Simulation summary

Crystal; System; Theory; Remark; Result
process SnCl₂(NH₂)₂(g) + e⁻ → SnCl(NH₂)₂(g) + Cl⁺(g) + 2e⁻; -; CCSD(T)//ωB97X-D3(BJ); not checked against measurements; thermochemical threshold energy at 0 K 16.72 eV
amorphous-phase HfSiO₄; reaction Si-O + H2 → Si-H + H-O of one molecule with one Si-O bond, at a representative 1.65 Å Si–O bond, with the attacked Si coordinated by 4 O, and the leaving O by 1 Si and 2 Hf at 95° and 127° to that bond; rev-vdW-DF2 on r2SCAN+rVV10 geometries; "the same calculation in r2SCAN+rVV10 missed its lab check on reaction energies; a learned potential made the glass; other bonds change too; the search is unsure in glasses with a metal"; reaction energy (from the free gas and the empty glass, negative if favourable) 1.45 eV
gas-phase dissociation GaMe(dmae) → GaMe + dmae; dmae: 2-dimethylaminoethoxo; PBE0-D3(BJ)//ωB97X-D3(BJ); not checked against measurements; bond dissociation energy at 0 K 2.70 eV
a-In–Ga–Zn–O with cation ratio In:Ga:Zn = 4:2:3; "O atom (neighbours Ga at 1.81 Å (which has 3 O), In at 2.05 Å (6 O), In at 2.11 Å (5 O); 2.64 Å from the defect) at an O vacancy (charge +1; the missing O was bonded to 1 In, 1 Ga and 1 Zn; nearest metals Ga at 1.7 Å, Zn at 1.9 Å, In at 2.1 Å, In at 3.2 Å and Ga at 3.3 Å)"; HSE06 on r2SCAN geometries; "not checked against measurements; a learned potential made the glass; this form is never the stable one in HSE06"; "isotropic ¹⁷O hyperfine coupling -40.7 MHz; principal ¹⁷O hyperfine value (smallest in size) -26.2 MHz; principal ¹⁷O hyperfine value (middle in size) -26.9 MHz; principal ¹⁷O hyperfine value (largest in size) -69.0 MHz"